Simulation summary

Calculations on the (1 1 -2) surface plane of monoclinic Ca5Si2N6 (#12) (outermost layer Ca, subsurface Ca2N2) with r2SCAN yield a surface energy per unit area of 1.02 J/m².
Calculations on the (10-10) surface plane of hexagonal Ba5In2Al2IrO13Cl (#194) (outermost layer Ba4Al2O3Cl, subsurface 2 O) with r2SCAN yield a surface energy per unit area of 0.95 J/m².
With r2SCAN, we obtain for the (10-10) surface plane of hexagonal YIr3Ga2 (#191) (outermost layer half a plane of Ir, subsurface Ga) a surface energy per unit area of 1.93 J/m².
Calculations on the (0 1 1) surface plane of triclinic La6OsI10 (#2) (outermost layer I, subsurface I (out of LaI), I, La (out of LaI), La and La) with r2SCAN+rVV10 yield a surface energy per unit area of 0.19 J/m².
Calculations on the (0 0 1) surface plane of monoclinic Fe(TeO3)F (#14) (outermost layer F, subsurface FeO) with r2SCAN+U yield a surface energy per unit area of 0.69 J/m².
With r2SCAN, we obtain for the (11-20) surface plane of rhombohedral TlMo6S8 (#148) (outermost layer S, subsurface MoS) a surface energy per unit area of 0.46 J/m².
With r2SCAN, we obtain for the (0001) surface of KCdZn2(BO3)2F (P-31c) (ending in half a plane of KF over Zn) a surface energy per unit area of 0.46 J/m².
Calculations on the (0001) surface plane of rhombohedral Na4CdP2 (#166) (outermost layer Na, subsurface P) with r2SCAN+rVV10 yield a surface energy per unit area of 0.31 J/m².
Calculations on the (110) surface of Lu3Al5O12 (Ia-3d) (ending in half a plane of Al over O) with r2SCAN yield a surface energy per unit area of 2.40 J/m².
With r2SCAN, we obtain for the (0 1 0) surface plane of orthorhombic Pt3Pb2Se2 (#63) (outermost layer PtSe2, subsurface Pb) a surface energy per unit area of 0.28 J/m².
Calculations on the (101) surface of RuIr3O8 (Immm) (ending in half a plane of Ru over O) with r2SCAN yield a surface energy per unit area of 2.34 J/m².
With r2SCAN, we obtain for the (0 0 1) surface plane of monoclinic NiCo2Se4 (outermost layer half a plane of Se, subsurface half a plane of Ni, half a plane of Se and Co) a surface energy per unit area of 0.64 J/m².